{"formula": "gaseous GeHI", "case": "name: iodogermylene", "xc": "B2GP-PLYP-D3(BJ)//ωB97X-D3(BJ)", "remark": "not checked against measurements", "adiabatic ionisation potential (AIP) [eV]": 8.84, "adiabatic EA [eV]": 1.49}
{"formula": "GaF3 (bulk)", "sg": "R-3c", "case": "etch reaction GaF3(s) + 2 Hhfac(g) → GaF(hfac)2(g) + 2 HF(g)", "xc": "ωB97M-V//r2SCAN+rVV10", "remark": "only r2SCAN+rVV10 has a lab check's verdict", "overall energy of reaction per atom etched [eV]": 1.68}
{"formula": "gaseous PbBr⁻", "case": "triplet, anion of: lead monobromide", "xc": "ωB97M-V//ωB97X-D3(BJ)", "remark": "the singlet is spin-contaminated, so the true gap is probably about twice this", "singlet–triplet electronic energy gap (E_S − E_T) [eV]": 0.18}
{"formula": "bare W(110)", "case": "ordered monolayer of the carboxylic acid C13H26O2 (R-COOH → RCOO* + ½ H2, R = dodecyl)", "xc": "rev-vdW-DF2", "remark": "not checked against measurements; a small difference, which magnifies errors", "incremental reaction energy per added molecule (4.04 → 4.72 nm⁻², negative if exothermic) [eV]": -3.4}